Computed values

* ordered Au2Ge0.5Si0.5Sb2 [Amm2]: DFT-PBEsol formation enthalpy 0.1 eV atom⁻¹
* CdIn [P-6m2]: DFT (LDA) near-Fermi-level density of states (DOS, window half-width ≈ 0.2 eV) 0.404 states/eV per atom, Fermi velocity averaged over the Fermi surface 13.65 10⁵ m/s
* ZrSiC2 [P63mc], biaxial ε_∥ = +2%, (0001) plane: DFT-PBE calculated E_g 0.9 eV
* AlB5N6 [Cm], (100) in-plane biaxial strain of -3.6%, no out-of-plane cell relaxation: GFN1-xTB (tight binding) strain energy per atom 46.20 meV per atom, mean in-plane normal stress in the tension-positive convention -32.92 GPa
* WO2 [Cmc21], on the lattice of HfO2: DFT-PBEsol near-Fermi-level density of states (DOS, window half-width ≈ 0.4 eV) 1.337 states/eV per atom
* Cs2SnI6 [Fm-3m], -1% biaxial strain in the (001) plane: DFT-PBEsol strain energy per atom 0.273 meV per atom, mean in-plane normal stress in the tension-positive convention -0.132 GPa
* CrFeBP [Pmn21]: PBE+D2 net magnetic moment μ 0.5 μB per atom
* FeNiB2 [Amm2], +0.75% shear strain between [001] and [010]: DFT (r2SCAN) net magnetic moment μ 0.4 μB per atom
* IrCuSbAs [P3m1]: PET-OMat-S (machine-learned potential) lowest zone-centre optic mode frequency (negative when imaginary) 70.73 cm⁻¹
* CuSnO2 [P4/nmm]: DFT-PBEsol near-Fermi-level density of states (DOS, window half-width ≈ 0.2 eV) 0.371 states/eV per atom
* ordered Sr0.5Ca0.5H2 [Pmn21]: SevenNet-l3i5 (machine-learned potential) formation enthalpy -0.5 eV atom⁻¹
* WTi3O8 [C2/m], biaxial ε_∥ = +2%, (001) plane: DFT-PBEsol (remark: doubtful: the run may have ended in a false, metastable or unconverged electronic or spin state) net magnetic moment μ 0.1 μB per atom
* SrSc2ZrO6 [R32]: DFT (r2SCAN) volume 13 Å^3/atom
* TiNiSi4 [R-3m]: MACE-MPA-0 (machine-learned potential) bulk elastic modulus 109 GPa
* GeSi13 [R3m], biaxial ε_∥ = +2%, (0001) plane: PET-OMAD-S (machine-learned potential) volume 21 Å^3/atom
* YSc3AlInN6 [Pmm2], +1.6% uniaxial strain parallel to [100]: MACE-MPA-0 (machine-learned potential) volume 12 Å^3/atom